Calculated properties

* Si: silicon with 1 C, 1 P and 1 H added, and 1 Si removed, in charge state +2, structure 2e40f3: our DFT code (PBEsol) energy from the start -1.96 eV
* HfO2: the (−111) surface of monoclinic HfO2 with 2 F, 2 N, 1 O and 1 H added, structure 6333c2: our DFT code (PBEsol) energy from the start -9.14 eV
* cubic (3C) C drift region of thickness 10 µm and dopant density 2 × 10^15 cm^-3: VASP (PBE) (remark: an upper limit) log10 of the tunnelling current at breakdown -20 A/cm²
* PrRuSn(101) surface in #62: RPBE adsorption energy of whole N2 in RPBE -0.84 eV
* Pb2Bi2O2S3 in #12: r2SCAN+rVV10 net moment 0.00 μB/atom
* Mn2TeI2 in #164: r2SCAN+rVV10 density 4.61 g/cm³, cohesive energy 2.87 eV/atom
* LaInI in #166: r2SCAN+rVV10 computed band gap 0.07 eV
* RbTaO3 in Pm-3m: r²SCAN computed band gap 2.51 eV
* B2 RhAl in Pm-3m: r²SCAN net moment 0.00 μB/atom
* CsLiY2O4 in #160: r²SCAN density 4.98 g/cm³, energy above competing phases 57 meV/atom, cohesive energy 5.71 eV/atom
* WO2I2 (tungsten dioxydiiodide) in #44: r²SCAN volume 25.3 Å³/atom
* SbPO4 (antimony phosphate) in #11: HSE06 computed least direct gap 5.88 eV